Computed values

Crystal  System  Method  Remark  Shortest bond length Al-Al [Å]  Longest bond length Al-Al [Å]  Bond length Al-Mo (to the adsorbate) [Å]
bare Al(111) surface  surface Al atom (bonded to 8 Al, and to Mo of the adsorbate; level with the adsorbate-free surface's top heavy atom; one of 2 alike) beside the adsorbed product of the step MoCl5 → MoCl4* + Cl*, coverage 0.91 per nm²  r2SCAN+rVV10  the product may have lower forms  2.75  2.85  2.58